Calculated properties

Compound & Symmetry & Case & Theory & Remark & Result \\
\hline
ordered Zr$_{0.25}$Ti$_{0.75}$TaSi & Amm2 & - & r²SCAN+SOC & - & density of states within about 0.4 eV of the Fermi level 0.541 states/eV per atom \\
YLuRu$_{4}$Ge$_{2}$Si$_{2}$ & Amm2 & - & GGA-PBEsol & - & density of states within about 0.4 eV of the Fermi level 0.511 states/eV per atom; shear modulus (Hill average) 70.19 GPa; Young's modulus (Hill average) 183.6 GPa; highest zone-centre vibration of the computed cell 404.0 cm⁻¹; energy of mixing from YRu2GeSi and LuRu2GeSi in the I4mm structure 0.772 meV/atom; Poisson's ratio (Hill average) 0.308 \\
WCo$_{3}$ & I4/mmm & - & PBEsol+SOC & - & density of states within about 0.4 eV of the Fermi level 1.087 states/eV per atom; largest spin moment on one atom 0.900 μB; largest orbital moment on one atom, in size 0.064 μB \\
Ti$_{3}$W$_{3}$Ge$_{2}$Si & P$\bar{6}$2m & - & TPSS & - & density of states within about 0.4 eV of the Fermi level 0.729 states/eV per atom \\
Ti$_{2}$NbV$_{3}$N$_{6}$ & R3 & - & HSE & - & density of states within about 0.4 eV of the Fermi level 0.373 states/eV per atom \\
Co$_{2}$InGe$_{2}$ & C2/m & - & r²SCAN & - & density of states within about 0.4 eV of the Fermi level 0.441 states/eV per atom; highest zone-centre vibration of the computed cell 321.0 cm⁻¹ \\
Hf5ZrO6 & P-6 & +3% shear strain between [1-100] and [0001] & GGA-PBEsol & - & density of states within about 0.4 eV of the Fermi level 0.066 states/eV per atom; energy relative to the unstrained cell 5.060 meV/atom; shear stress 4.384 GPa \\
ordered Sr$_{0.75}$Ca$_{0.25}$Hg$_{2}$ & Cm & - & GGA-PBEsol & - & density of states within about 0.4 eV of the Fermi level 0.566 states/eV per atom; highest zone-centre vibration of the computed cell 163.1 cm⁻¹ \\
ordered SrMnSn$_{0.75}$Ge$_{0.25}$ & I4mm & - & r²SCAN & not the ground state & density of states within about 0.4 eV of the Fermi level 0.503 states/eV per atom; spin polarisation near the Fermi level -47.46 %; largest spin moment on one atom 4.381 μB \\
ScGe & P21/m & - & r²SCAN & - & density of states within about 0.4 eV of the Fermi level 0.476 states/eV per atom; highest zone-centre vibration of the computed cell 265.8 cm⁻¹ \\
Zr$_{3}$V$_{3}$C$_{5}$N & P4/mmm & on the lattice of Ti3V3C5N & HSE & - & density of states within about 0.4 eV of the Fermi level 0.316 states/eV per atom \\
BaY$_{3}$Al$_{8}$ & P3m1 & - & GGA-PBEsol & - & density of states within about 0.4 eV of the Fermi level 0.543 states/eV per atom \\
Mg5TaO6 & C2/m & - & PBEsol+SOC & doubtful: a missing or small moment may come from starting with too little spin, or none & density of states within about 0.4 eV of the Fermi level 0.430 states/eV per atom \\
Au$_{6}$Zn$_{2}$Cu & P$\bar{1}$ & - & LDA & - & density of states within about 0.4 eV of the Fermi level 0.273 states/eV per atom \\
VZr3Ti2N6 & P-3m1 & - & r²SCAN & - & density of states within about 0.4 eV of the Fermi level 0.479 states/eV per atom \\
Hf$_{2}$TaSn & Ama2 & - & r²SCAN+D3(BJ)+SOC & - & density of states within about 0.4 eV of the Fermi level 1.087 states/eV per atom; energy of mixing from Hf3Sn and Ta3Sn in the Pm-3n structure 48.99 meV/atom \\
LaGa$_{2}$Al$_{2}$ & Fmmm & - & HSE & - & density of states within about 0.4 eV of the Fermi level 0.385 states/eV per atom \\
PtZn$_{5}$ & P2/m & - & r²SCAN & - & density of states within about 0.4 eV of the Fermi level 0.241 states/eV per atom; highest zone-centre vibration of the computed cell 211.5 cm⁻¹ \\
TiW$_{3}$S$_{5}$Te$_{3}$ & P3m1 & - & GGA-PBEsol & - & density of states within about 0.4 eV of the Fermi level 0.281 states/eV per atom \\
WInO4 & P21/c & -3.6% uniaxial strain along [100], other dimensions held & rev-vdW-DF2 & - & density of states within about 0.4 eV of the Fermi level 0.391 states/eV per atom \\
HfMnFeP2 & F222 & - & GGA-PBEsol & - & density of states within about 0.4 eV of the Fermi level 0.599 states/eV per atom; highest zone-centre vibration of the computed cell 485.7 cm⁻¹ \\
Pd2Ni4ZnCd5 & I4/mmm & at 4.5 GPa & HSE12s & - & density of states within about 0.4 eV of the Fermi level 0.272 states/eV per atom \\
ZrNbRuN$_{3}$ & P6$_{3}$22 & - & PBEsol+SOC & - & density of states within about 0.4 eV of the Fermi level 0.548 states/eV per atom \\
La$_{4}$Pt$_{2}$Cu$_{5}$Ag & Fmm2 & - & GGA-PBEsol & - & density of states within about 0.4 eV of the Fermi level 0.632 states/eV per atom; shear modulus (Hill average) 16.40 GPa; Young's modulus (Hill average) 46.16 GPa; highest zone-centre vibration of the computed cell 205.5 cm⁻¹; Poisson's ratio (Hill average) 0.407; longitudinal speed of sound in a polycrystal 3.402 km/s \\
Y$_{6}$P$_{3}$TeS$_{2}$ & C2/m & +3.38% shear strain between [100] and [010] & optPBE-vdW & - & density of states within about 0.4 eV of the Fermi level 0.351 states/eV per atom; energy relative to the unstrained cell 4.633 meV/atom; shear stress 1.854 GPa \\
ordered WGe$_{0.25}$Si$_{1.75}$ & Pmm2 & - & LDA & - & density of states within about 0.4 eV of the Fermi level 0.139 states/eV per atom \\
Rh$_{4}$NiPtAl$_{6}$ & I4/mmm & - & r²SCAN & - & density of states within about 0.4 eV of the Fermi level 0.409 states/eV per atom \\
BaPd$_{4}$O$_{8}$ & R$\bar{3}$m & on the lattice of BaNi4O8 & r²SCAN-L & doubtful: a missing or small moment may come from starting with too little spin, or none & density of states within about 0.4 eV of the Fermi level 0.662 states/eV per atom \\
MgRh$_{6}$Si$_{4}$ & P$\bar{6}$m2 & - & r²SCAN & - & density of states within about 0.4 eV of the Fermi level 0.350 states/eV per atom \\
Pd4Al3In5 & P-43m & - & TM & - & density of states within about 0.4 eV of the Fermi level 0.402 states/eV per atom; energy of mixing from PdAl2 and PdIn2 in the Fm-3m structure 55.86 meV/atom \\
AgCuIn$_{4}$ & P4/mmm & - & r²SCAN+SOC & - & density of states within about 0.4 eV of the Fermi level 0.336 states/eV per atom \\
MgGaN & P4/nmm & - & BEEF-vdW & - & density of states within about 0.4 eV of the Fermi level 0.080 states/eV per atom \\